Computed values

When a Zn atom (bonded to 4 O; 1.78 Å from the defect) at an O vacancy (charge 0; the missing O was bonded to 1 In, 1 Ga and 1 Zn; nearest metals Ga at 1.5 Å, Zn at 1.8 Å, In at 1.8 Å, In at 3.4 Å and Zn at 3.4 Å) in amorphous phase of InGaZnO4 (3 K/ps quench) is calculated with HSE06 on r2SCAN geometries (remark: such values missed their lab check; a learned potential made the glass), the quadrupole coupling C_Q of ⁶⁷Zn is -13.8 MHz.